DFT results

Cl-covered Si(001)-2×1, reaction Si2H6(g) + Cl* → SiH3* + SiH3Cl(g) (exchange with a surface group; the two bonds swap partners) at a surface Ge atom next to Si, periodic surface cell, 2.36 nm² by transition-state theory on HSE06-D3(BJ)//r²SCAN+rVV10 (remark: not checked against measurements) → common logarithm of the rate constant in s⁻¹ for the adsorbed reactant to cross the barrier at 800 °C 0.9
bare Rh(111) surface, reaction SiH3* → SiH2* + H* (further dissociation; following SiH4 → SiH3* + H*; the grafted Si is bonded to three Rh of the surface), periodic surface cell, 0.99 nm² by transition-state theory on RPBE//r²SCAN+rVV10 (remark: not checked against measurements; a higher saddle may lie on the way; a ligand had already left the adsorbed group, unlike in the equation; its electronic state is in doubt; r2SCAN+rVV10's magnetism here may be an artefact; the starting fragment isn't quite the equation's) → log10 k (k in s⁻¹) at 100 °C 7.9, log10 k (k in s⁻¹) at 200 °C 9.2, log10 k (k in s⁻¹) at 300 °C 10.0, log10 k (k in s⁻¹) at 400 °C 10.6
H-precovered 4H-SiC(000-1) surface with bilayer steps, bare only where the reaction needs open sites, reaction CH3* + H* → CH4(g) (recombinative desorption) at two neighbouring atoms of a step's edge (Si-CH3 and Si-H), periodic surface cell, 2.62 nm² by transition-state theory on ωB97M-V//r²SCAN+rVV10 with a CCSD(T) cluster correction (remark: r2SCAN+rVV10 missed its lab check on barriers; a spin crossing wasn't calculated; a state with two lone dangling bonds may have a lower, spin-polarized form) → log10 k (k in s⁻¹) at 1100 °C -0.4, log10 k (k in s⁻¹) at 1350 °C 1.7, log10 k (k in s⁻¹) at 1600 °C 3.3
fully strained Si0.75Ge0.25(001)-(2×1) on the Si lattice, H-covered, in-plane strain −1.0%, reaction Si3H8(g) + H* → SiH3* + Si2H6(g) (exchange with a surface group; the molecule's Si atom gives one of its own H atoms to the leaving group, and takes the surface's) at a surface Si atom, periodic surface cell, 2.36 nm² by transition-state theory on HSE06-D3(BJ)//r²SCAN+rVV10 (remark: not checked against measurements; one random arrangement of the alloy) → common logarithm of the rate constant in s⁻¹ for the adsorbed reactant to cross the barrier at 800 °C 4.0, common logarithm of the rate constant in s⁻¹ for the adsorbed reactant to cross the barrier at 1000 °C 5.5
α-Al2O3(0001) slab with a fluorinated surface holding 15.3 F per nm², ligand transfer F* + SiHCl(CH3)2 → H* + SiFCl(CH3)2, which hands H to a top Al atom (originally bonded to 3 O and 3 F), 1.37 nm^2 surface supercell by transition-state theory on r²SCAN+rVV10 (remark: this method missed its lab check on barriers) → lg(k/s⁻¹) at 150 °C, reactant already adsorbed -23.0, lg(k/s⁻¹) at 250 °C, reactant already adsorbed -16.2, lg(k/s⁻¹) at 350 °C, reactant already adsorbed -11.6
Si(100)-(2×1) surface with every surface dimer terminated by one Cl per atom, etch step (*Si)SiCl3 + Cl(g) → *Si• + SiCl4(g) (Cl• breaking the last Si-Si back bond; once the site has reacted with 2 Cl2), 1.18 nm^2 surface supercell by transition-state theory on HSE06-D3(BJ)//r²SCAN+rVV10 with a ωB97M-V cluster correction (remark: r2SCAN+rVV10 missed its lab check on barriers; includes the strain of a crowded layer; semilocal DFT tends to lower or remove radicals' barriers) → lg(k/s⁻¹) at 25 °C, reactant already adsorbed 1.8, lg(k/s⁻¹) at 250 °C, reactant already adsorbed 6.4
α-cristobalite SiO2(101) with 4.9 single silanols per nm², reaction O-AlCl2* + H2O → O-AlCl(OH)* + HCl (co-reactant's ligand exchange; following O-H* + AlCl3 → O-AlCl2* + HCl; the grafted Al is bonded to one O and one OH of the surface), 1.63 nm² cell by transition-state theory on ωB97M-V//r²SCAN+rVV10 (remark: r2SCAN+rVV10 missed its lab check on barriers; a higher saddle may lie on the way; the products lie above the transition state) → common logarithm of the rate constant in s⁻¹ for the adsorbed reactant to cross the barrier at 400 °C 4.3
Ru(0001) whose terrace holds 1.0 F atoms per nm², etch step *RuF3 + *F → RuF4(g) (the Ru is an adatom, and takes F from the terrace), 1.01 nm^2 surface supercell by transition-state theory on RPBE//r²SCAN+rVV10 (remark: not checked against measurements; a higher saddle may lie on the way; a structure isn't fully relaxed; the products lie above the transition state) → log10 k for crossing the barrier at 25 °C (k in s⁻¹) 2.1, log10 k for crossing the barrier at 250 °C (k in s⁻¹) 6.6, log10 k for crossing the barrier at 600 °C (k in s⁻¹) 9.0
bare Mo(110) surface, reaction MoCl4* → MoCl3* + Cl* (further dissociation; following MoCl5 → MoCl4* + Cl*; the grafted Mo is bonded to four Mo of the surface), periodic surface cell, 1.12 nm² by transition-state theory on rev-vdW-DF2//r²SCAN+rVV10 (remark: not checked against measurements) → log10 k (k in s⁻¹) at 100 °C 10.2, log10 k (k in s⁻¹) at 200 °C 10.7, log10 k (k in s⁻¹) at 300 °C 11.0, log10 k (k in s⁻¹) at 400 °C 11.2
clean silicon (001) 2×1 surface under an equibiaxial in-plane strain of −3.0%, reaction In (adatom) + Si (top layer) → In (top layer) + Si (adatom) (an adatom's exchange into the top layer), periodic surface cell, 2.22 nm² by transition-state theory on rev-vdW-DF2//r²SCAN+rVV10 (remark: not checked against measurements) → log10 k (k in s⁻¹) at 400 °C 2.4, log10 k (k in s⁻¹) at 600 °C 4.9, log10 k (k in s⁻¹) at 800 °C 6.5, log10 k (k in s⁻¹) at 1000 °C 7.6
otherwise hydrogen-covered germanium (001)-(2×1) surface, reaction H2Se(g) → SeH* + H* (dissociative adsorption) at the two atoms of one dimer (bare Ge and bare Ge), periodic surface cell, 2.56 nm² by transition-state theory on HSE06-D3(BJ)//r²SCAN+rVV10 (remark: r2SCAN+rVV10 missed its lab check on barriers) → common logarithm of the rate constant in s⁻¹ for the adsorbed reactant to cross the barrier at 300 °C 11.2, common logarithm of the rate constant in s⁻¹ for the adsorbed reactant to cross the barrier at 400 °C 11.2, common logarithm of the rate constant in s⁻¹ for the adsorbed reactant to cross the barrier at 500 °C 11.3
bare monoclinic HfO2(-111), ligand transfer O* + NbF5 → O-NbF4* + F*, which hands F to a top Hf atom (originally bonded to 6 O), 1.31 nm² cell by transition-state theory on r²SCAN+rVV10 (remark: not checked against measurements; a higher saddle may lie on the way) → lg(k/s⁻¹) at 150 °C, reactant already adsorbed 7.0, lg(k/s⁻¹) at 250 °C, reactant already adsorbed 8.0, lg(k/s⁻¹) at 350 °C, reactant already adsorbed 8.7
clean InP(110) surface, reaction PH2C(CH3)3(g) → PHC(CH3)3* + H* (dissociative adsorption; PHC(CH3)3 goes to the In atom and H to the P atom) at two top atoms that surface each other across a trough (bare In and bare P), slab area 1.47 nm² per cell by transition-state theory on RPBE//r²SCAN+rVV10 (remark: r2SCAN+rVV10 missed its lab check on barriers) → lg(k/s⁻¹) for passage over the barrier from the adsorbed state at 400 °C 8.5, lg(k/s⁻¹) for passage over the barrier from the adsorbed state at 550 °C 9.3, lg(k/s⁻¹) for passage over the barrier from the adsorbed state at 700 °C 9.8
Al(111) whose terrace holds 3.6 Cl atoms per nm², etch step *AlCl2 + *Cl → AlCl3(g) (the Al is an adatom, and takes Cl from the terrace), 1.10 nm^2 surface supercell by transition-state theory on rev-vdW-DF2//r²SCAN+rVV10 (remark: not checked against measurements; the products lie above the transition state) → log10 k for crossing the barrier at 25 °C (k in s⁻¹) 11.4, log10 k for crossing the barrier at 250 °C (k in s⁻¹) 11.9, log10 k for crossing the barrier at 600 °C (k in s⁻¹) 12.1
clean Ge(001)-2×1, reaction N (adatom) + Ge (top layer) → N (top layer) + Ge (adatom) (an adatom's exchange into the top layer), 2.56 nm² cell by transition-state theory on rev-vdW-DF2//r²SCAN+rVV10 (remark: not checked against measurements; its electronic state is in doubt) → log10[k(300 °C)/s⁻¹], starting from an intermediate 11.5, log10[k(400 °C)/s⁻¹], starting from an intermediate 11.7, log10[k(500 °C)/s⁻¹], starting from an intermediate 11.8
bare (001) face of tetragonal-phase SrTiO3, terminated by a TiO2 plane, etch step *Ti + *OH + HCl(g) → *Ti-Cl + H2O(g) (HCl turning OH into H2O, with its Cl going to Ti; once the site has reacted with 1 HCl), 1.21 nm^2 surface supercell by transition-state theory on HSE06-D3(BJ)//r²SCAN+rVV10 (remark: not checked against measurements; a barrierless path may exist; the barrier may be largely the molecule's release from another site; the products lie above the transition state) → lg(k/s⁻¹) at 25 °C, reactant already adsorbed 5.6, lg(k/s⁻¹) at 250 °C, reactant already adsorbed 8.8, lg(k/s⁻¹) at 600 °C, reactant already adsorbed 10.5